Within DFT-r2SCAN, the (10-11) surface of HgAs2 [P-3m1] (13.9 Å film) is found to have a work function of 4.61 eV. The (1 0 0) facet of N₃Zr₄ [No. 139] (4.5 Å film) was studied in DFT (LDA) (remark: doubtful), where its work function equals 2.51 eV. Within DFT-HSE06, the (0 0 1) facet of Ru₅Sc₆Sn [No. 71] (6.8 Å film) is found to have a work function of 3.98 eV. Within DFT-r2SCAN, the (0 1 0) facet of HfNb₂P [No. 63] (4.9 Å film) is found to have a work function of 3.73 eV. A (0001)-oriented film of Ag₃Ga₂ (about 11 Å thick, with Al for the outermost Ga) was studied in DFT-r2SCAN (remark: doubtful: the cells may differ in a second way, such as a distortion that only some of them made, so their differences needn't come from the stated change), where its work function equals 4.46 eV. Within DFT-r2SCAN, the (1 0 0) facet of Al₂Mo₂Ti [No. 127] (10.1 Å film) is found to have a work function of 4.22 eV. Within DFT-HSE06, the (0 1 0) facet of GeSnTe₃ [No. 46] (12.6 Å film) (remark: doubtful) is found to have a work function of 4.60 eV. Within DFT (LDA), the (1 0 0) facet of Cu₃Pd [No. 139] (9.2 Å film) is found to have a work function of 5.10 eV. The (100) surface of CoNi2Au3Sn6 [C2/m] (19.0 Å film) was studied in DFT (LDA), where its work function equals 4.83 eV. The (112̄0) facet of germanium carbide (GeC) [No. 187] (8.0 Å film) was studied in DFT (LDA), where its work function equals 5.06 eV. The (1 0 0) facet of N₅Nb₄ [No. 87] (6.8 Å film) was studied in DFT-PBEsol, where its work function equals 3.06 eV. Within DFT-HSE06, the (100) surface of Ti5AlPb2 [I4/mcm] (10.6 Å film) is found to have a work function of 4.37 eV.